Within DFT (r2SCAN), Fe₄Co₅Al₃ (space group Imm2) is found to have a ΔEf of -0.35 eV per atom.